When Nb_Cu in θ-CuAl2 in I4/mcm, No. 140 is calculated with DFT-PBEsol (remark: not checked against measurements), the lowest principal value of the force dipole tensor (positive when it dilates the crystal) is 9.0 eV, the intermediate eigenvalue of the elastic dipole tensor (positive for lattice expansion) is 9.0 eV and the elastic dipole tensor, max. principal value (> 0 for expansion) is 10.4 eV.